* thallium aluminum oxide TlAlO2 (R32, rhombohedral): an optimally tuned hybrid (PBE-based, with a spin-orbit correction) offset of the lowest direct gap above the band gap, calculated with the optimally tuned hybrid 0.31 eV
* β-Ga2O3 (C2/m): an optimally tuned hybrid (PBE-based, with a spin-orbit correction) offset of the lowest direct gap above the band gap, calculated with the optimally tuned hybrid 0.00 eV
* zirconium tin oxide ZrSn3O8 (P2, monoclinic): an optimally tuned hybrid (PBE-based, with a spin-orbit correction) offset of the lowest direct gap above the band gap, calculated with the optimally tuned hybrid 0.05 eV
* NbS2I2 (P-1, triclinic): an optimally tuned hybrid (PBE-based, with a spin-orbit correction) offset of the lowest direct gap above the band gap, calculated with the optimally tuned hybrid 0.06 eV